We ran DFT (r2SCAN) on YNi4Zn (F-43m) and found that its DOS(E_F) is 0.62 per eV per atom. We ran DFT (r2SCAN) on ZrPd5In4 (No. 123) and found that its DOS(E_F) is 0.39 per eV per atom. When LiSr3PtO6 (No. 167) is calculated with DFT (r2SCAN), the DOS(E_F) is 0.50 per eV per atom. When MoGa12Al6 (R-3) is calculated with DFT (r2SCAN), the DOS(E_F) is 0.35 per eV per atom.